{"formula": "barium platinum copper silicide Ba2Pt6CuSi", "sg": "#166", "xc": "r²SCAN", "V_zz(Pt) [×10²¹ V/m²]": -26.5, "quadrupole asymmetry parameter for platinum": 0.96}
{"formula": "sodium thallium osmium bromide NaTlOsBr6", "sg": "#163", "xc": "r²SCAN+rVV10", "V_zz(Os) [×10²¹ V/m²]": -37.0, "quadrupole asymmetry parameter for osmium": 0.00, "magnitude of the Os quadrupole coupling constant [MHz]": 769, "Os NQR frequency ν_NQR (highest line) [MHz]": 385, "quadrupole asymmetry parameter for bromine": 0.32}
{"formula": "intermetallic Mg3Au2Al", "sg": "#72", "xc": "r²SCAN", "V_zz(Au) [×10²¹ V/m²]": -16.0, "quadrupole asymmetry parameter for gold": 0.31, "magnitude of the Au quadrupole coupling constant [MHz]": 212, "Au NQR frequency ν_NQR (highest line) [MHz]": 108}
{"formula": "intermetallic Ba2PtZn3", "sg": "#69", "xc": "r²SCAN", "V_zz(Pt) [×10²¹ V/m²]": 21.6, "quadrupole asymmetry parameter for platinum": 0.34}
{"formula": "palladium gold antimonide PdAu2Sb4", "sg": "#12", "xc": "r²SCAN", "V_zz(Au) [×10²¹ V/m²]": 8.81, "quadrupole asymmetry parameter for gold": 0.57}
{"formula": "Ba2Pd6AuB", "sg": "R-3m", "xc": "r²SCAN", "V_zz(Au) [×10²¹ V/m²]": -37.1, "quadrupole asymmetry parameter for gold": 0.00, "magnitude of the Au quadrupole coupling constant [MHz]": 490, "Au NQR frequency ν_NQR (highest line) [MHz]": 245}
{"formula": "intermetallic Sr2Au2Pb", "sg": "#65", "xc": "r²SCAN", "V_zz(Au) [×10²¹ V/m²]": 30.2, "quadrupole asymmetry parameter for gold": 0.22}
{"formula": "intermetallic CaLa2Pt2", "sg": "#127", "xc": "r²SCAN", "V_zz(Pt) [×10²¹ V/m²]": 5.04, "quadrupole asymmetry parameter for platinum": 0.77}
{"formula": "intermetallic Ta2Nb5Au", "sg": "#139", "xc": "r²SCAN", "V_zz(Au) [×10²¹ V/m²]": -0.43, "quadrupole asymmetry parameter for gold": 0.00}
{"formula": "intermetallic WMnIr2", "sg": "#139", "xc": "r²SCAN", "V_zz(Ir) [×10²¹ V/m²]": 2.74, "quadrupole asymmetry parameter for iridium": 0.00}
{"formula": "intermetallic NiPtCuSn", "sg": "#47", "xc": "r²SCAN", "V_zz(Pt) [×10²¹ V/m²]": -14.5, "quadrupole asymmetry parameter for platinum": 0.62}
{"formula": "potassium osmium oxide K2OsO4", "sg": "#12", "xc": "r²SCAN", "V_zz(Os) [×10²¹ V/m²]": 8.83, "quadrupole asymmetry parameter for osmium": 0.49, "magnitude of the Os quadrupole coupling constant [MHz]": 184, "Os NQR frequency ν_NQR (highest line) [MHz]": 95.5}
{"formula": "intermetallic CaIrGa3Al", "sg": "#51", "xc": "r²SCAN", "V_zz(Ir) [×10²¹ V/m²]": 1.93, "quadrupole asymmetry parameter for iridium": 0.78}
{"formula": "intermetallic Ti12PtAl3", "sg": "#123", "xc": "r²SCAN", "V_zz(Pt) [×10²¹ V/m²]": -1.62, "quadrupole asymmetry parameter for platinum": 0.00}
{"formula": "lanthanum iridium platinum bromide La6IrPt2Br3", "sg": "#12", "xc": "r²SCAN+rVV10", "V_zz(Ir) [×10²¹ V/m²]": -22.3, "quadrupole asymmetry parameter for iridium": 0.62, "magnitude of the Ir quadrupole coupling constant [MHz]": 439, "Ir NQR frequency ν_NQR (highest line) [MHz]": 233}
{"formula": "sodium thallium osmium fluoride NaTlOsF6", "sg": "#149", "xc": "r²SCAN", "V_zz(Os) [×10²¹ V/m²]": 38.7, "quadrupole asymmetry parameter for osmium": 0.18, "magnitude of the Os quadrupole coupling constant [MHz]": 805, "Os NQR frequency ν_NQR (highest line) [MHz]": 405}